compound, space group, theory, remark, Rb₃BiF₆–K₃BiF₆ mixing energy (R3 endmembers as reference) [meV atom⁻¹]
KRb₂BiF₆, #146, HSE06, doubtful: it includes the strain energy of another functional's geometry, 0.525